Computed values

DFT-HSE06 run on tetragonal K2Mg2AsP [P4mm], cobalt incorporated on the magnesium sublattice finished: transition level above valence band (0/-1) = 1.80 eV, transition level below conduction band (0/-1) = 0.47 eV
DFT-HSE06 run on tetragonal BaLuCuFeO5(103) surface [P4mm], a half layer of O termination above Ba, O and Fe, from the bulk band edges finished: electron affinity = 2.68 eV
r2SCAN with HSE06 band edges run on orthorhombic ZnPt3O6 [Cmmm], nitrogen incorporated on the oxygen sublattice, Wyckoff position 8p at (0.21, 0.37, 0) finished: unpaired electrons (charge 0) = 1, unpaired electrons (charge -1) = 0.00
DFT-HSE06 run on cubic Na3PSe4 [I-43m], (110) surface, ending in half a plane of Na over Se, from the bulk band edges finished: ionization potential = 4.64 eV
DFT-r2SCAN run on tetragonal PuOF(100) surface [P4/nmm], PuOF termination above PuOF finished: tensile surface stress averaged over directions = 0.7 N/m
DFT-HSE06 run on bixbyite In2O3, complex formed by zinc incorporated on the indium sublattice and hafnium incorporated on the indium sublattice (remark: shallow levels aren't counted) finished: highest stable charge = 1 e, lowest stable charge = 0 e
DFT-HSE06 run on α-quartz SiO2 [P3221], S on O's site next to Zr on Si's site finished: net spin moment (charge +1) = 1 μB, net spin moment (charge 0) = 0 μB, net spin moment (charge -1) = 1 μB
r2SCAN with HSE06 band edges run on monoclinic Ag6W3O8(TeO3)4 [C2/c], vacant silver site, Wyckoff position 8f (0.18, 0.18, 0.98), chemical potentials set by the host's decomposition products (remark: further charges may be stable) finished: formation energy with Fermi level at valence band top (charge 0) = 0.79 eV, formation energy with Fermi level at valence band top (charge -1) = 1.68 eV